r2SCAN+SOC predicts that C<sub>10</sub>H<sub>12</sub>IN<sub>3</sub>O (P-1) has a valence-band spin-splitting energy of 0.00 meV, a spin-splitting coefficient α<sub>VB</sub> of 0.00 eV Å, a spin splitting of the conduction band of 0.00 meV and a k-linear conduction-band spin-splitting coefficient of 0.00 eV Å. r2SCAN+SOC gives SrBi<sub>2</sub>PdO<sub>6</sub> (R3) a valence-band spin-splitting energy of 6 meV, a spin-splitting coefficient α<sub>VB</sub> of 0.06 eV Å, a spin splitting of the conduction band of 53 meV and a k-linear conduction-band spin-splitting coefficient of 0.37 eV Å. r2SCAN+SOC predicts that ordered Mg<sub>0.2</sub>Cd<sub>0.8</sub>O (I4/m) has a valence-band spin-splitting energy of 0.00 meV, a spin-splitting coefficient α<sub>VB</sub> of 0.00 eV Å, a spin splitting of the conduction band of 0.00 meV and a k-linear conduction-band spin-splitting coefficient of 0.00 eV Å. r2SCAN+SOC predicts that Sr<sub>2</sub>CaI<sub>6</sub> (C2/m) has a valence-band spin-splitting energy of 0.00 meV, a spin-splitting coefficient α<sub>VB</sub> of 0.00 eV Å, a spin splitting of the conduction band of 0.00 meV and a k-linear conduction-band spin-splitting coefficient of 0.00 eV Å. r2SCAN+SOC predicts that LaSbO<sub>3</sub> (P2<sub>1</sub>/m) has a valence-band spin-splitting energy of 0.00 meV, a spin-splitting coefficient α<sub>VB</sub> of 0.00 eV Å, a spin splitting of the conduction band of 0.00 meV and a k-linear conduction-band spin-splitting coefficient of 0.00 eV Å. r2SCAN+SOC gives Tl2Ca2USe6 (C2/m) a valence-band spin-splitting energy of 0.00 meV, a spin-splitting coefficient α<sub>VB</sub> of 0.00 eV Å, a spin splitting of the conduction band of 0.00 meV and a k-linear conduction-band spin-splitting coefficient of 0.00 eV Å. r2SCAN+SOC gives LaInS<sub>3</sub> (Pnma) a valence-band spin-splitting energy of 0.00 meV, a spin-splitting coefficient α<sub>VB</sub> of 0.00 eV Å, a spin splitting of the conduction band of 0.00 meV and a k-linear conduction-band spin-splitting coefficient of 0.00 eV Å. r2SCAN+SOC gives InAs (P4<sub>2</sub>/mnm) a valence-band spin-splitting energy of 0.00 meV, a spin-splitting coefficient α<sub>VB</sub> of 0.00 eV Å, a spin splitting of the conduction band of 0.00 meV and a k-linear conduction-band spin-splitting coefficient of 0.00 eV Å. r2SCAN+SOC gives ZnPSeS<sub>2</sub> (C2/m) a valence-band spin-splitting energy of 0.00 meV, a spin-splitting coefficient α<sub>VB</sub> of 0.00 eV Å, a spin splitting of the conduction band of 0.00 meV and a k-linear conduction-band spin-splitting coefficient of 0.00 eV Å. r2SCAN+SOC gives Y<sub>2</sub>HfO<sub>5</sub> (Pnma) a valence-band spin-splitting energy of 0.00 meV, a spin-splitting coefficient α<sub>VB</sub> of 0.00 eV Å, a spin splitting of the conduction band of 0.00 meV and a k-linear conduction-band spin-splitting coefficient of 0.00 eV Å. r2SCAN+SOC predicts that ordered CsSr<sub>0.5</sub>Ca<sub>0.5</sub>I<sub>3</sub> (Fm-3m) has a valence-band spin-splitting energy of 0.00 meV, a spin-splitting coefficient α<sub>VB</sub> of 0.00 eV Å, a spin splitting of the conduction band of 0.00 meV and a k-linear conduction-band spin-splitting coefficient of 0.00 eV Å. r2SCAN+SOC gives Fr6NiSi2O8 (P-1) a valence-band spin-splitting energy of 0.00 meV, a spin-splitting coefficient α<sub>VB</sub> of 0.00 eV Å, a spin splitting of the conduction band of 0.00 meV and a k-linear conduction-band spin-splitting coefficient of 0.00 eV Å. r2SCAN+SOC predicts that C5H8FNO2 (P212121) has a valence-band spin-splitting energy of 0.00 meV and a spin splitting of the conduction band of 0.00 meV. r2SCAN+SOC gives AgO (I41/a) a valence-band spin-splitting energy of 0.00 meV, a spin-splitting coefficient α<sub>VB</sub> of 0.00 eV Å, a spin splitting of the conduction band of 0.00 meV and a k-linear conduction-band spin-splitting coefficient of 0.00 eV Å. r2SCAN+SOC predicts that Ag<sub>2</sub>MgF<sub>4</sub> (Cmmm) has a valence-band spin-splitting energy of 0.00 meV, a spin-splitting coefficient α<sub>VB</sub> of 0.00 eV Å, a spin splitting of the conduction band of 0.00 meV and a k-linear conduction-band spin-splitting coefficient of 0.00 eV Å. r2SCAN+SOC gives Na<sub>2</sub>SrZn<sub>2</sub>S<sub>4</sub> (C2/m) a valence-band spin-splitting energy of 0.00 meV, a spin-splitting coefficient α<sub>VB</sub> of 0.00 eV Å, a spin splitting of the conduction band of 0.00 meV and a k-linear conduction-band spin-splitting coefficient of 0.00 eV Å.